r2SCAN meta-GGA predicts that V12Ga3Si (Pmmm, orthorhombic) has an average QTAIM atomic volume of V of 12.1 Å3, an average QTAIM atomic volume of Ga of 17.4 Å3 and an average QTAIM atomic volume of Si of 17.9 Å3.